Task: estimate the HSE06 result for phosphorus-site iodine (I_P) in ZB indium phosphide (q = +2).
Answer: I–In distance to the 4 nearest In neighbors 3.01 Å and force constant k of the I–In stretch (4 nearest In atoms) 1.5 eV/Å²